Calculated properties

a-SiO2 slab with 4.1 surface OH per nm², reaction O-H* + Mo(PhEt)2 → O-Mo(PhEt)(PhEt·H)* (Mo(PhEt)2 = bis(ethylbenzene)molybdenum) at a full inhibitor layer of (dimethylamino)trimethylsilane (bound by SiMe3(NMe2) + H* → SiC3H9* + C2H7N; 2.8 per nm²), less one molecule per cell,, surface cell area 1.45 nm², p = 10 Pa by transition-state theory on r2SCAN+rVV10 (remark: not checked against measurements; a spectator ligand has slipped on or left its metal; from a constrained structure, not a true saddle; one patch of a glass that a learned potential made; the slab has a lower form; with estimated vibrations) → log10 of the net turnover frequency in s⁻¹ at 150 °C, neglecting competing reactions -22.3, log10 of the net turnover frequency in s⁻¹ at 250 °C, neglecting competing reactions -18.4, log10 of the net turnover frequency in s⁻¹ at 350 °C, neglecting competing reactions -16.1